Crystal; Space group; Case; Functional; Remark; Maximum zone-center phonon frequency (no LO-TO splitting) [cm-1]
Tl2CdTe4; I-4; -; PET-OMAD-S (machine-learned potential); without LO-TO splitting; 153
BSb; F-43m; -; PET-OMAD-S (machine-learned potential); without LO-TO splitting; 591
NiAs-type SnPt; -; pressurized to 2 GPa; DFT-PBEsol; without LO-TO splitting; 195
tetragonal Pt2Si; -; +2.25% shear, axes [100] and [001]; DFT (r2SCAN); without LO-TO splitting; 343
Ta3MoC2; P3m1; -; DFT-PBEsol; without LO-TO splitting; 673
B2AsSb; R3m; at 8 GPa; DFT-PBEsol; without LO-TO splitting; 725
cubic perovskite CaCsF3; -; pressurized to 4 GPa; DFT-PBEsol; without LO-TO splitting; 430
rock-salt ScS; -; pressurized to 4 GPa; DFT (r2SCAN); without LO-TO splitting; 339